First-principles data

Compound  Symmetry  Method  Remark  Result
TaNbRe2  P2/m  rev-vdW-DF2  -  electronic density of states near the Fermi level (within about 0.2 eV) 0.559 states/eV per atom; Fermi velocity averaged over the Fermi surface 6.294 10⁵ m/s
monoclinic CsH2NaO2  Pm, monoclinic  GGA-PBEsol  doubtful  hole effective mass mh* harmonically averaged over directions 1.775 m0